Computed values

When Cs2OsO2Br4 (C2/m, #12) is calculated with DFT-PBEsol, the atomic volume is 31.8 Å³/atom.